First-principles data

compound	method	result
phosphorus dopant replacing silicon at film site 1, next to 2 Ti and 4 Si atoms, in sample 6 of an amorphous Ti0.50Si0.50 contact to silicon	r2SCAN (our DFT code, on VASP's structure)	segregation energy relative to the bulk -0.53 eV; change in n-type Schottky barrier height -0.106 eV
substitutional P on Ge site 4 of plane 2, with 2 Ge and 2 Si nearest neighbors, in sample 3 of an amorphous Ti0.33(Si,Ge)0.67 contact to Si0.5Ge0.5	HSE06 with spin–orbit coupling	segregation energy relative to the bulk -0.56 eV; change in n-type Schottky barrier height -0.588 eV
Sb at film void site 1 (neighbors Ti ×1, Si ×8) in a-Ti0.50Si0.50/Si contact stack sample #1	HSE06 with spin–orbit coupling	segregation energy relative to the bulk -0.51 eV; change in n-type Schottky barrier height 0.008 eV
B at film void site 1 (neighbors Co ×1, Si ×3) in a-Co0.50Si0.50/Si contact stack sample #1	HSE06 with spin–orbit coupling	segregation energy relative to the bulk -1.12 eV; change in n-type Schottky barrier height 0.01 eV
Ga for Si in plane 2 (site 3, with 2 Ti and 4 Si as neighbours) at a contact of amorphous Ti0.50Si0.50 on Si, sample 14	HSE06 (VASP, unrelaxed, k points: 2)	segregation energy relative to the bulk -1.61 eV; change in n-type Schottky barrier height 0.170 eV
tin dopant replacing silicon at site 1 of atomic plane 3 (coordinated by 4 Si) at the interface between silicon and amorphous Ti0.50Si0.50, sample 11	HSE06 with spin–orbit coupling	segregation energy relative to the bulk 0.15 eV; change in n-type Schottky barrier height -0.049 eV
Sn for Si in plane 2 (site 1, with 4 Si as neighbours) at a contact of amorphous Mo0.33Si0.67 on Si, sample 2	HSE06 (our DFT code, unrelaxed, k points: 2, spin orbit: False)	segregation energy relative to the bulk -0.07 eV; change in n-type Schottky barrier height -0.02 eV
Al-for-Si substitution in layer 3 of a-Ti0.62(Si,Ge)0.38/Si0.5Ge0.5 interface sample 1 (site 1, NN: 2 Ge + 2 Si)	HSE06 with spin–orbit coupling	segregation energy relative to the bulk -0.4 eV; change in n-type Schottky barrier height 0.446 eV
In at film void site 2 (neighbors Mo ×1, Si ×7) in a-Mo0.33Si0.67/Si contact stack sample #3	r2SCAN (VASP, relaxed)	segregation energy relative to the bulk -1.03 eV; change in n-type Schottky barrier height -0.120 eV; excess volume introduced by the dopant 9.14 Å3
B for Si in plane 2 (site 1, with 4 Si as neighbours) at a contact of amorphous Y0.33Si0.67 on Si, sample 4	HSE06 with spin–orbit coupling	segregation energy relative to the bulk -0.57 eV; change in n-type Schottky barrier height 0.541 eV
Se for Si in the film (site 1, with 2 Ti and 2 Si as neighbours) at a contact of amorphous Ti0.50Si0.50 on Si, wide sample 9	HSE06 with spin–orbit coupling	segregation energy relative to the bulk -2.09 eV; change in n-type Schottky barrier height -0.126 eV
boron dopant replacing silicon at site 2 of atomic plane 5 (coordinated by 4 Si) at the interface between silicon and amorphous Ti0.50Si0.50, sample 10	r2SCAN (our DFT code, on VASP's structure)	segregation energy relative to the bulk -0.32 eV; change in n-type Schottky barrier height 1.095 eV
Ga-for-Si substitution in layer 2 of a-Ti0.50(Si,Ge)0.50/Si0.5Ge0.5 interface sample 3 (site 2, NN: 2 Ge + 2 Si)	r2SCAN (VASP, relaxed, k points: 4)	segregation energy relative to the bulk -0.4 eV; change in n-type Schottky barrier height 0.200 eV; excess volume introduced by the dopant -3.32 Å3
phosphorus dopant replacing silicon at site 1 of atomic plane 2 (coordinated by 4 Si) at the interface between silicon and amorphous Ni0.50Si0.50, sample 3	r2SCAN (our DFT code, unrelaxed, k points: 2)	segregation energy relative to the bulk -0.92 eV; change in n-type Schottky barrier height -0.639 eV
P at film void site 2 (neighbors Zr ×3, Si ×3) in a-Zr0.50Si0.50/Si contact stack sample #2	r2SCAN (VASP, relaxed)	segregation energy relative to the bulk -1.40 eV; change in n-type Schottky barrier height 0.098 eV; excess volume introduced by the dopant 4.47 Å3
As for Si in plane 2 (site 2, with 1 Co and 4 Si as neighbours) at a contact of amorphous Co0.50Si0.50 on Si, sample 1	r2SCAN (our DFT code, on VASP's structure, cells: 2)	segregation energy relative to the bulk -0.65 eV; change in n-type Schottky barrier height -0.150 eV